{"formula": "clean Ru(0001)", "case": "reaction [C4H10O3P]H* + Hf(NMe2)4 → [C4H10O3P]Hf(NMe2)3* + HNMe2 (Hf(NMe2)4 = tetrakis(dimethylamido)hafnium) at a full inhibitor layer of butylphosphonic acid (bound by BuPO3H2 → PC4H10O3* + ½ H2; 5.7 per nm²), less one molecule per cell,, 1.57 nm² supercell, gas pressure 10 Pa", "xc": "transition-state theory on rev-vdW-DF2//r2SCAN+rVV10", "remark": "not checked against measurements; a chelated product may be lower; a lower path may exist; a product has no bond to the surface, and might desorb; an inhibitor lifts off the surface, over an unknown barrier; from a constrained structure, not a true saddle; the reference layer relaxed to a lower form; the separated products may be too high; with estimated vibrations", "common logarithm of the net per-site reaction rate in s⁻¹ at 150 °C, competition from other reactions ignored": -11.8, "common logarithm of the net per-site reaction rate in s⁻¹ at 250 °C, competition from other reactions ignored": -10.9, "common logarithm of the net per-site reaction rate in s⁻¹ at 350 °C, competition from other reactions ignored": -10.2}
{"formula": "amorphous Al2O3 with 7.2×10¹⁴ OH/cm²", "case": "reaction Mo(CO)6 → Mo(CO)5* + CO at a full inhibitor layer of ethanethiol (bound by EtSH + OH* → C2H5S* + H2O; 4.5 per nm²), less one molecule per cell,, 1.11 nm² supercell, gas pressure 10 Pa", "xc": "transition-state theory on optB88-vdW//r2SCAN+rVV10", "remark": "not checked against measurements; one patch of a glass that a learned potential made; the slab has a lower form; with estimated vibrations", "common logarithm of the net per-site reaction rate in s⁻¹ at 150 °C, competition from other reactions ignored": -5.9, "common logarithm of the net per-site reaction rate in s⁻¹ at 250 °C, competition from other reactions ignored": -5.0, "common logarithm of the net per-site reaction rate in s⁻¹ at 350 °C, competition from other reactions ignored": -4.3}
{"formula": "NH2/NH-terminated amorphous Si3N4 (4.3 NH2/nm², 4.3 NH/nm²)", "case": "reaction Mo(CO)6 → MoC6O6(NH2)* (in which the surface's Si-N bond parts, with what it took from the surface in brackets) at a full inhibitor layer of butyltrihydroxysilane (bound by Si(nBu)(OH)3 + NH2* → SiC4H11O3* + NH3; 3.4 per nm²), 1.16 nm² supercell, gas pressure 10 Pa", "xc": "transition-state theory on r2SCAN+rVV10", "remark": "not checked against measurements; from a constrained structure, not a true saddle; its edge-sharing tetrahedra may be unusually reactive; one patch of a glass that a learned potential made; the final products' energy is unknown; the slab has a lower form; with estimated vibrations", "common logarithm of the net per-site reaction rate in s⁻¹ at 150 °C, competition from other reactions ignored": -45.8, "common logarithm of the net per-site reaction rate in s⁻¹ at 250 °C, competition from other reactions ignored": -37.1, "common logarithm of the net per-site reaction rate in s⁻¹ at 350 °C, competition from other reactions ignored": -31.2}
{"formula": "clean W(110)", "case": "reaction SiPh(OMe)3 → C9H13O3Si* + H* (by C-H scission; SiPh(OMe)3 = trimethoxy(phenyl)silane), 1.13 nm² supercell, gas pressure 10 Pa", "xc": "transition-state theory on rev-vdW-DF2//r2SCAN+rVV10", "remark": "this method missed its lab check on sticking probabilities; assumes that the H is carried off; crowded by its periodic images; with estimated vibrations", "common logarithm of the net per-site reaction rate in s⁻¹ at 150 °C, competition from other reactions ignored": 3.9, "common logarithm of the net per-site reaction rate in s⁻¹ at 250 °C, competition from other reactions ignored": 4.2, "common logarithm of the net per-site reaction rate in s⁻¹ at 350 °C, competition from other reactions ignored": 4.2, "common logarithm of the net per-site reaction rate in s⁻¹ at 450 °C, competition from other reactions ignored": 4.1}
{"formula": "clean Mo(110)", "case": "reaction Mo(PhEt)2 → C16H19Mo* + H* (by C-H scission; Mo(PhEt)2 = bis(ethylbenzene)molybdenum) at a full inhibitor layer of pyridine (bound by pyridine → C5H4N* + ½ H2; 4.6 per nm²), 1.54 nm² supercell, gas pressure 10 Pa", "xc": "transition-state theory on optB88-vdW//r2SCAN+rVV10", "remark": "not checked against measurements; a structure isn't fully relaxed; assumes that the H is carried off; with estimated vibrations", "common logarithm of the net per-site reaction rate in s⁻¹ at 150 °C, competition from other reactions ignored": -12.4, "common logarithm of the net per-site reaction rate in s⁻¹ at 250 °C, competition from other reactions ignored": -10.4, "common logarithm of the net per-site reaction rate in s⁻¹ at 350 °C, competition from other reactions ignored": -9.1}
{"formula": "amorphous SiO2 with 4.1×10¹⁴ OH/cm²", "case": "reaction O-[C3H9Si]* + MoO2Br2 → O-MoOBr2(O[C3H9Si])* at a full inhibitor layer of (dimethylamino)trimethylsilane (bound by SiMe3(NMe2) + H* → SiC3H9* + C2H7N; 2.8 per nm²), 1.45 nm² supercell, gas pressure 10 Pa", "xc": "transition-state theory on r2SCAN+rVV10", "remark": "not checked against measurements; one patch of a glass that a learned potential made; the product can fall back, so it assumes a further step that takes 1 s; the slab has a lower form; with estimated vibrations", "common logarithm of the net per-site reaction rate in s⁻¹ at 250 °C, competition from other reactions ignored": -12.3, "common logarithm of the net per-site reaction rate in s⁻¹ at 400 °C, competition from other reactions ignored": -11.9, "common logarithm of the net per-site reaction rate in s⁻¹ at 550 °C, competition from other reactions ignored": -12.3}
{"formula": "amorphous HfO2 with 6.7×10¹⁴ OH/cm²", "case": "reaction MoF6 → MoF5* + F* (with one of the surface's O pulled off it and onto the Mo in the product's settled form), 1.19 nm² supercell, gas pressure 10 Pa", "xc": "transition-state theory on HSE06-D3(BJ)//r2SCAN+rVV10", "remark": "r2SCAN+rVV10 missed its lab check on sticking probabilities; a higher saddle may lie on the way; includes a rearrangement of the surface; one patch of a glass that a learned potential made; other bonds change too", "common logarithm of the net per-site reaction rate in s⁻¹ at 150 °C, competition from other reactions ignored": 4.2, "common logarithm of the net per-site reaction rate in s⁻¹ at 250 °C, competition from other reactions ignored": 4.2, "common logarithm of the net per-site reaction rate in s⁻¹ at 350 °C, competition from other reactions ignored": 4.2, "common logarithm of the net per-site reaction rate in s⁻¹ at 450 °C, competition from other reactions ignored": 4.1}
{"formula": "clean Cu(111)", "case": "reaction [I]* + Ru(EtCp)2 → EtCp* + [I]Ru(EtCp) (Ru(EtCp)2 = bis(ethylcyclopentadienyl)ruthenium) at a full inhibitor layer of iodoethane (bound by EtI → C2H5* + I*; 2.7 per nm²), 1.48 nm² supercell, gas pressure 10 Pa", "xc": "transition-state theory on r2SCAN+rVV10", "remark": "not checked against measurements; no saddle was found; the products lie above the transition state; with estimated vibrations", "common logarithm of the net per-site reaction rate in s⁻¹ at 150 °C, competition from other reactions ignored": -35.7, "common logarithm of the net per-site reaction rate in s⁻¹ at 250 °C, competition from other reactions ignored": -28.3, "common logarithm of the net per-site reaction rate in s⁻¹ at 350 °C, competition from other reactions ignored": -23.3}
{"formula": "bare TiN(100)", "case": "reaction [CH3S]* + Ru(EtCp)2 → EtCp* + [CH3S]Ru(EtCp) (Ru(EtCp)2 = bis(ethylcyclopentadienyl)ruthenium) at a full inhibitor layer of methanethiol (bound by MeSH → CH3S* + ½ H2; 6.2 per nm²), less one molecule per cell,, 1.78 nm² cell, gas at 10 Pa", "xc": "transition-state theory on optB88-vdW//r2SCAN+rVV10", "remark": "not checked against measurements; no saddle was found; the products lie above the transition state; with estimated vibrations", "common logarithm of the net per-site reaction rate in s⁻¹ at 150 °C, competition from other reactions ignored": -40.9, "common logarithm of the net per-site reaction rate in s⁻¹ at 250 °C, competition from other reactions ignored": -32.5, "common logarithm of the net per-site reaction rate in s⁻¹ at 350 °C, competition from other reactions ignored": -26.8}
{"formula": "clean Pt(111)", "case": "reaction SiMe2(NMe2)2 → C6H17N2Si* + H* (by C-H scission; SiMe2(NMe2)2 = bis(dimethylamino)dimethylsilane), 1.07 nm² supercell, gas pressure 10 Pa", "xc": "transition-state theory on optB88-vdW//r2SCAN+rVV10", "remark": "r2SCAN+rVV10 missed its lab check on sticking probabilities; assumes that the H is carried off; its electronic state is in doubt", "common logarithm of the net per-site reaction rate in s⁻¹ at 150 °C, competition from other reactions ignored": 4.1, "common logarithm of the net per-site reaction rate in s⁻¹ at 250 °C, competition from other reactions ignored": 4.1, "common logarithm of the net per-site reaction rate in s⁻¹ at 350 °C, competition from other reactions ignored": 3.2, "common logarithm of the net per-site reaction rate in s⁻¹ at 450 °C, competition from other reactions ignored": 2.3}
{"formula": "clean Co(0001)", "case": "reaction Ru(tmm)(CO)3 → C7H5O3Ru* + H* (by C-H scission; Ru(tmm)(CO)3 = tricarbonyl(trimethylenemethane)ruthenium), 0.84 nm² supercell, gas pressure 10 Pa", "xc": "transition-state theory on r2SCAN+rVV10", "remark": "this method missed its lab check on sticking probabilities; assumes that the H is carried off; the adsorbed molecule has a nearly broken bond; with estimated vibrations", "common logarithm of the net per-site reaction rate in s⁻¹ at 150 °C, competition from other reactions ignored": 4.2, "common logarithm of the net per-site reaction rate in s⁻¹ at 250 °C, competition from other reactions ignored": 4.2, "common logarithm of the net per-site reaction rate in s⁻¹ at 350 °C, competition from other reactions ignored": 4.1, "common logarithm of the net per-site reaction rate in s⁻¹ at 450 °C, competition from other reactions ignored": 4.1}